First-principles data

r²SCAN predicts that Ti$_{6}$Ga$_{3}$C$_{2}$ [#193] has a net moment of 0.00 μB per atom. r2SCAN+rVV10 predicts that Ni$_{3}$N (10$\bar{1}$1)/cubic CuI (110) has a shortest distance across of 2.38 Å and an interface dipole of -0.0455 eV. r2SCAN+rVV10 predicts that Fm-3m Cu(111) on P42/mnm MgF2(110) has a shortest distance across of 2.11 Å and an interface dipole of 0.250 eV. r2SCAN+rVV10 gives P4/nmm BiOBr(001) on R-3m NaInS2(10-14) a work of separation of 0.357 J/m², a shortest distance across of 2.97 Å and an interface dipole of -0.320 eV. a dielectric-dependent hybrid with spin–orbit coupling gives NaSbO$_{3}$/BiGaO$_{3}$ on NdGaO$_{3}$(001) (remark: this method failed a lab check: barrier for electrons) an electron barrier from the first layer into the second of 1.54 eV. HSE06 with spin–orbit coupling predicts that InP/Sn$_{0.125}$Ge$_{0.875}$ on In$_{0.75}$Ga$_{0.25}$P(110) (remark: this method failed a lab check: barrier for electrons) has an electron barrier from the first layer into the second of -0.247 eV. a dielectric-dependent hybrid with spin–orbit coupling predicts that β-Ga$_{1.75}$In$_{0.25}$O$_{3}$/β-In$_{0.5}$Al$_{1.5}$O$_{3}$ on β-Al$_{0.5}$Ga$_{1.5}$O$_{3}$(010) (remark: this method failed a lab check: barrier for holes) has a hole barrier from the first layer into the second of 0.208 eV. r2SCAN+rVV10 with HSE06 band edges predicts that the K$_{2}$SiF$_{6}$ (111)/4H SiC (11$\bar{2}$0) interface has a valence offset (film less substrate) of -6.00 eV and a conduction offset (film less substrate) of 1.06 eV.